Computed values

compound & symmetry & case & theory & remark & result \\
\hline
Ti2CoZn & P4/mmm & (110) surface, 10.6 Å film & PBEsol & - & surface energy σ 1.96 J/m² \\
MnNiV$_{2}$O$_{7}$ & C2, No. 5 & - & r2SCAN+rVV10 & not the ground state & harmonic mean of the directional hole effective masses 1.848 mₑ; largest local spin magnetic moment μ$_{spin}$ 4.135 μ_B \\
AgIn$_{5}$(010) surface & Cmmm, No. 65 & 13.1 Å thick layer & r2SCAN+D3(BJ) & doubtful & mean density of states in a window of roughly ±0.2 eV centred on E$_{F}$ 0.406 states/eV per atom \\
Au$_{2}$Ag$_{2}$SnBi & I4mm, No. 107 & neutral bismuth monovacancy (VBi), supercell of 30 atoms & r2SCAN+SOC & - & mean density of states in a window of roughly ±0.4 eV centred on E$_{F}$ 0.342 states/eV per atom \\
NbO-type molybdenum mononitride & - & - & r2SCAN & - & lattice parameter a 4.094 angstrom \\
AuCoF$_{6}$ & - & freestanding sheet & r2SCAN & - & lattice parameter a 4.888 angstrom; lattice constant b 5.377 angstrom; thickness between the outermost atoms 3.115 angstrom \\
Pb$_{6}$SSe$_{2}$Te$_{3}$ & P3m1, No. 156 & phosphorus on the selenium site (PSe) (site 2 of 2), 1 out of 8 & LDA & doubtful: it includes the strain energy of another functional's geometry & energy of substitution 1.32 eV \\
copper niobate & - & (100) slab, thickness ≈ 11 Å, indices referred to the ordered cell, Se substituted for the outermost O & PBEsol & - & total magnetic moment per atom 0.02 μB per atom \\